DFT results

| formula | case | theory | remark | ¹¹⁵In quadrupolar coupling constant C_Q [MHz] |
|---|---|---|---|---|
| amorphous InGaZnO4 of low density (5.53 g/cm³) | In atom (bonded to 5 O; 3.89 Å from the defect) at an O vacancy (charge 0; the missing O was bonded to 1 In, 1 Ga and 1 Zn; nearest metals Ga at 1.5 Å, Zn at 1.7 Å, In at 2.1 Å, Ga at 2.8 Å and Ga at 3.3 Å) | HSE06 on r²SCAN geometries | such values missed their lab check, which had only other elements; a learned potential made the glass | 227 |